{"compound": "YPtBi", "space_group": "F-43m", "method": "DFT-LDA", "cell volume per atom [A^3/atom]": 24.0}